- rock salt GaN with Mg on 16.7% of the cation sites and Nb on 8.33% of the cation sites, stress-free, one quasi-random Ga36Mg8Nb4N48 cell: HSE06 on r2SCAN+rVV10 geometries (remark: the same calculation in r2SCAN+rVV10 missed its lab check) energy relative to the wurtzite phase 607.5 meV per formula unit
- zb-GaN with 12.5% of the cations replaced by Be and 4.17% of the N sites left vacant for charge compensation, fully relaxed, single Ga$_{42}$Be$_6$N$_{46}$ SQS: DFT-r2SCAN (remark: not checked against measurements) energy relative to the wurtzite phase 37.5 meV per formula unit
- (Ca, Si) co-doped layered hexagonal GaN with 25% Ca and 25% Si on the cation sites, layers held flat, fully relaxed, single Ga$_{24}$Ca$_{12}$Si$_{12}$N$_{48}$ SQS: DFT (LDA) (remark: not checked against measurements) energy relative to the wurtzite phase 334.0 meV per formula unit
- rock-salt GaN co-doped with 33.3 at.% Zn and 16.7 at.% Nb (cation basis), fully relaxed, single Ga$_{24}$Zn$_{16}$Nb$_8$N$_{48}$ SQS: DFT-PBEsol (remark: the same calculation in r2SCAN+rVV10 missed its lab check) energy relative to the wurtzite phase 462.2 meV per formula unit